DFT results

Q: What does GGA-PBE give for Mg substituting for P (Mg_P) (4-fold site) in a sheet of PTaC2 (sublattice concentration 1/8)?
A: The length of lattice vector a is 3.217 Å, the thickness d from the bottommost to the topmost atom is 9.276 Å, the avg. dopant–NN distance (4 neighbors) is 2.147 Å and the relative change in area per atom is 3.423 %.

Task: estimate the DFT-LDA result for a neutral Br vacancy in SbSBr [Pnma] (24-atom cell, from the pure elements) (remark: doubtful: it includes the strain energy of another functional's geometry).
Answer: energy of formation 2.75 eV

Q: What does RPBE give for a neutral N interstitial (N_i) in tetragonal Hf3Ge2 [P4/mbm] (30-atom host supercell)?
A: The mean density of states in a window of roughly ±0.4 eV centred on E_F is 0.496 states/eV per atom.

Task: estimate the r2SCAN meta-GGA result for Pb substituting for In (Pb_In) in tetragonal ordered In0.25Ga0.25Al0.5P [P-42m] (sublattice concentration 1/4) (remark: doubtful: it includes the strain energy of another functional's geometry).
Answer: substitution energy E_sub 1.99 eV

Task: estimate the EAM (force field) result for the (001) surface of TaW6 [C2/m] (21.1 Å film).
Answer: surface energy 3.02 J m⁻²

Task: estimate the GGA-PBEsol result for a (11-20) thin film of AuAg (with a thickness of about 7 Å) (remark: doubtful).
Answer: mean density of states in a window of roughly ±0.2 eV centred on E_F 0.347 states/eV per atom

Task: estimate the GGA-PBE result for the tetragonal ordered Sc0.8In0.2N (110) surface [I4/mmm] (9.1 Å slab).
Answer: valence band maximum below the vacuum level 3.84 eV

Task: estimate the HSE06@PBE result for monoclinic AlB3N3P [Cm].
Answer: calculated band gap 1.40 eV

Task: estimate the HSE06 hybrid DFT result for the (11-20) surface of PbSnTe2 [R-3m] (9.0 Å film).
Answer: calculated band gap 1.06 eV

Task: estimate the SevenNet-0 (machine-learned potential) result for a neutral H interstitial (H_i) in monoclinic ZrGa3 [C2/m] (supercell size: 32 atoms, chemical potential limit: Zr-rich).
Answer: energy of formation 0.81 eV

Task: estimate the optB86b-vdW result for the delta-NbNi3 (100) surface (8.4 Å slab).
Answer: mean density of states in a window of roughly ±0.2 eV centred on E_F 0.713 states/eV per atom

In experiments on ZrN (Fm-3m), the formation enthalpy is -365.5 kJ/mol (298 K).
Task: estimate the AM05 result for rocksalt zirconium nitride (remark: doubtful: it includes the strain energy of another functional's geometry).
Answer: enthalpy of formation -2.07 eV/atom